Computed values

Task: estimate the r2SCAN+rVV10 result for Ccce AuSn4(110) on Cmcm TlI(001) (remark: this method failed a lab check: work of separation).
Answer: work of separation 0.454 J/m²

Q: What does r2SCAN+rVV10 give for Immm Nb3B4(001) on R-3 In6WO12(12-3-1) (remark: this method failed a lab check: work of separation)?
A: The work of separation is 3.25 J/m².